Simulation summary

According to MACE-MPA-0 (machine-learned potential), TiRuNi2 (P4/mmm) has a single-crystal elastic constant C44 of 145.6 GPa, a Poisson's ratio (Voigt–Reuss–Hill average) of 0.299, a longitudinal sound speed in the polycrystalline material of 5.974 km s⁻¹, a polycrystalline transverse sound velocity of 3.199 km s⁻¹ and a Debye temperature derived from elastic moduli of 455.5 K.